Computed values

organosilicate glass (SiCOH) with two methyl groups to three Si (modelled as Si27C18O45H54), reaction Si-O + H2S → Si-SH + H-O of one molecule with one Si-O bond, at one 1.63 Å bond picked for a low transition state, with the attacked Si bonded to 3 O and 1 C, and the leaving O to 2 Si at an angle of 140° to the bond by r²SCAN+rVV10 (remark: not checked against measurements; the glass is a bond-switching model) → energy of the pre-reaction complex relative to the gas-phase molecule and the bare glass -0.42 eV
Si2N2O glass, reaction Si-N + HBr → Si-Br + H-N of one molecule with one Si-N bond, one site chosen for a low TS energy: bond length 1.72 Å, Si under attack bound to 1 O and 3 N, departing N bound to 3 Si at 87° and 122° from the bond by PBE0-D3(BJ) on r²SCAN+rVV10 geometries (remark: not checked against measurements; a learned potential made the glass) → energy of the pre-reaction complex relative to the gas-phase molecule and the bare glass 0.23 eV
a-SiN:H ([H] = 20 at.%, cell composition Si44N62H26), reaction Si-H + HF → Si-F + H2 of one molecule with one Si-H bond, at one typical bond of length 1.47 Å, where the Si under attack is bound to H at 1.47 Å and three N at 1.72, 1.75 and 1.85 Å, and the departing H to 1 Si by rev-vdW-DF2 on r²SCAN+rVV10 geometries (remark: not checked against measurements; the glass is a bond-switching model; other bonds change too) → energy of the pre-reaction complex relative to the gas-phase molecule and the bare glass 0.03 eV
hydrogenated amorphous silicon carbonitride (SiCN:H) with 39% H (modelled as Si36N22C28H54), reaction Si-C + NH3 → Si-NH2 + H-C of one molecule with one Si-C bond, at one 1.92 Å bond picked for a low transition state, with the attacked Si bonded to 2 N and 2 C, and the leaving C to 1 H and 3 Si at angles of 93°, 102° and 146° to the bond by r²SCAN+rVV10 (remark: not checked against measurements; the glass is a bond-switching model) → energy of the pre-reaction complex relative to the gas-phase molecule and the bare glass -0.45 eV
amorphous SiBCN containing 8 atomic percent hydrogen (modeled as Si28B24N54C8H10), reaction B-N + HF → B-F + H-N of one molecule with one B-N bond, at a 1.46 Å scissile bond chosen as representative, where the attacked boron has 3 N ligands and the leaving nitrogen binds 1 B and 2 Si at 81° and 83° to the bond by r²SCAN on r²SCAN+rVV10 geometries (remark: not checked against measurements; the glass is a bond-switching model; this glass's gap and easiest reactions may be those of defects) → energy of the pre-reaction complex relative to the gas-phase molecule and the bare glass 0.95 eV
SiO2 (amorphous, ordinary density, from bond switching), reaction Si-O + HF → Si-F + H-O of one molecule with one Si-O bond, attack on Si bonded to 4 O, cleaving one typical 1.63 Å bond to O that bridges 2 Si at 130° by rev-vdW-DF2 on r²SCAN+rVV10 geometries (remark: not checked against measurements; the glass is a bond-switching model) → energy of the pre-reaction complex relative to the gas-phase molecule and the bare glass -0.39 eV
amorphous SiOCN with 11% H (modelled as Si40O40N18C10H14), reaction Si-N + NH3 → Si-NH2 + H-N of one molecule with one Si-N bond, at one 1.77 Å bond picked as typical, with the attacked Si bonded to 1 O and 3 N, and the leaving N to 3 Si at angles of 119° and 122° to the bond by PBE0-D3(BJ) on r²SCAN+rVV10 geometries (remark: not checked against measurements; the glass is a bond-switching model) → energy of the pre-reaction complex relative to the gas-phase molecule and the bare glass -0.53 eV
hydrogenated a-SiC containing 42 atom % H (Si40C44H60 supercell), reaction Si-Si + HCl → Si-Cl + H-Si of one molecule with one Si-Si bond, at a single typical bond 2.4 Å long, where the attacked atom has 1 Si–H, 1 Si–C and 2 Si–Si bonds and the leaving atom has 3 Si–C and 1 Si–Si, its back-bonds at 89°, 111° and 119° to the reacting bond by r²SCAN+rVV10 (remark: not checked against measurements; the glass is a bond-switching model) → energy of the pre-reaction complex relative to the gas-phase molecule and the bare glass -0.20 eV